DFT results

[HSE06 with PBE spin-orbit shift and PBE potential alignment] AlGaAs2 on GaAs at +1% strain, cation first (remark: positive if it keeps its carrier in the second material): VBO = 0.274 eV, CB offset = 0.275 eV
[HSE06 with PBE spin-orbit shift and PBE potential alignment] InAs on AlGa3Sb4 at −1% strain, cation first (remark: positive if it keeps its carrier in the second material): VBO = 0.497 eV, CB offset = -1.01 eV
[VASP (LAK)] Al3InAs2Sb2 on +0%-strained GaIn3As4 (cation first) (remark: positive if it keeps its carrier in the second material): VBO = -0.158 eV, CB offset = 0.607 eV
[VASP (LAK)] MgCd3S3Te on −2.5%-strained InAs (cation first) (remark: positive if it keeps its carrier in the second material): VBO = 1.47 eV, CB offset = -0.264 eV
[our DFT code (PBE)] AlSb on AlGa3Sb4 at +0% strain, cation first (remark: positive if it keeps its carrier in the second material): VBO = 0.257 eV, CB offset = 0.580 eV
[HSE06 with PBE spin-orbit shift and PBE potential alignment] MgCd3S3Te on −1.15%-strained GaIn3As4 (cation first) (remark: positive if it keeps its carrier in the second material): VBO = 1.48 eV, CB offset = -0.0504 eV
[VASP (LAK)] MgZn2CdSe4 on +0.8%-strained Ga3InAs4 (cation first) (remark: positive if it keeps its carrier in the second material): VBO = 1.45 eV, CB offset = -0.0341 eV
[our DFT code (LDA)] GaP strained by +1.4% and capped with AlGaP2, anion layer first (remark: positive if it keeps its carrier in the second material): VBO = 0.281 eV, CB offset = -0.154 eV
[VASP (PBE)] GaIn3P2As2 on Ga3InAs4 at +0.8% strain, cation first (remark: positive if it keeps its carrier in the second material): VBO = 0.166 eV, CB offset = 0.129 eV
[VASP (PBE)] cation-first In4P3As/Ga3InAs4 at +0.5% strain with Se–Zn pairs (remark: positive if it keeps its carrier in the second material): VBO = -0.396 eV, CB offset = 0.770 eV
[HSE06 with PBE spin-orbit shift and PBE potential alignment] Al4AsSb3 on +0%-strained InAs (cation first) (remark: positive if it keeps its carrier in the second material): VBO = -0.102 eV, CB offset = 0.979 eV
[VASP (PBE)] Si3Ge/Si at +1% strain (remark: positive if it keeps its carrier in the second material): VBO = -0.0968 eV, CB offset = 0.0431 eV
[HSE06 with PBE spin-orbit shift and PBE potential alignment] AlSb on +0.9%-strained In2PAs (cation first) (remark: positive if it keeps its carrier in the second material): VBO = -0.425 eV, CB offset = 1.05 eV
[VASP (PBE)] In2PAs on −1.35%-strained Al3GaSb4 (cation first) (remark: positive if it keeps its carrier in the second material): VBO = 0.430 eV, CB offset = -0.712 eV
[HSE06 with PBE spin-orbit shift and PBE potential alignment] Ga3InAs4 strained by +0% and capped with CdS, anion layer first (remark: positive if it keeps its carrier in the second material): VBO = 1.03 eV, CB offset = 0.254 eV
[HSE06 with PBE spin-orbit shift and PBE potential alignment] AlSb on +0.3%-strained Ge5Sn3 (cation first) (remark: positive if it keeps its carrier in the second material): VBO = 0.828 eV, CB offset = 1.06 eV
[HSE06 with PBE spin-orbit shift and PBE potential alignment] AlGaP2 on −2%-strained SiGe (cation first) (remark: positive if it keeps its carrier in the second material): VBO = 1.46 eV, CB offset = 0.0306 eV
[VASP (PBE)] MgZn2CdSe4 on −0.5%-strained InAs (cation first) (remark: positive if it keeps its carrier in the second material): VBO = 1.10 eV, CB offset = 0.366 eV
[HSE06 with PBE spin-orbit shift and PBE potential alignment] Al2Ga2AsSb3 on +1%-strained GaIn3P2As2 (cation first) (remark: positive if it keeps its carrier in the second material): VBO = -0.464 eV, CB offset = 0.155 eV
[VASP (PBE)] AlInP2 on GaAs at −1% strain, cation first (remark: positive if it keeps its carrier in the second material): VBO = 0.588 eV, CB offset = 0.498 eV
[our DFT code (PBE)] MgZnSeTe on +0%-strained Ga2In2PAs3 (cation first) (remark: positive if it keeps its carrier in the second material): VBO = 0.852 eV, CB offset = 0.282 eV
[our DFT code (LDA)] In4PAs3 on −1%-strained AlGaSb2 (cation first) (remark: positive if it keeps its carrier in the second material): VBO = 0.405 eV, CB offset = -0.985 eV
[VASP (LAK)] AlIn3As4 on −0.5%-strained AlGa3Sb4 (cation first) (remark: positive if it keeps its carrier in the second material): VBO = 0.656 eV, CB offset = -0.473 eV
[VASP (LAK)] InAs on +0.25%-strained AlGaSb2 (cation first) (remark: positive if it keeps its carrier in the second material): VBO = 0.403 eV, CB offset = -0.719 eV
[HSE06 with PBE spin-orbit shift and PBE potential alignment] AlGaP2/Si (cation-first stacking, ε_Si = +1.25%) (remark: positive if it keeps its carrier in the second material): VBO = 1.16 eV, CB offset = 0.0774 eV
[HSE06 with PBE spin-orbit shift and PBE potential alignment] Ga2In2P3As on −1%-strained GaAs (cation first) (remark: positive if it keeps its carrier in the second material): VBO = 0.215 eV, CB offset = -0.0403 eV
[HSE06 with PBE spin-orbit shift and PBE potential alignment] GaInP2 on −0.8%-strained GaAs (cation first) (remark: positive if it keeps its carrier in the second material): VBO = 0.372 eV, CB offset = 0.140 eV
[our DFT code (PBE)] In2PAs on +0%-strained Ga2In2AsSb3 (cation first) (remark: positive if it keeps its carrier in the second material): VBO = 0.446 eV, CB offset = -0.114 eV
[our DFT code (r²SCAN)] Al3InP2As2 on −1.6%-strained SiGe6Sn (cation first) (remark: positive if it keeps its carrier in the second material): VBO = 1.43 eV
[HSE06 with PBE spin-orbit shift and PBE potential alignment] In2PSb on +0.1%-strained InAs (cation first) (remark: positive if it keeps its carrier in the second material): VBO = -0.304 eV, CB offset = 0.293 eV
[VASP (PBE)] ZnCdSe2 on +0%-strained GaIn3As4 (cation first) (remark: positive if it keeps its carrier in the second material): VBO = 0.809 eV, CB offset = 0.118 eV
[HSE06 with PBE spin-orbit shift and PBE potential alignment] AlSb on GaSb at +1.45% strain, cation first (remark: positive if it keeps its carrier in the second material): VBO = 0.452 eV, CB offset = 0.599 eV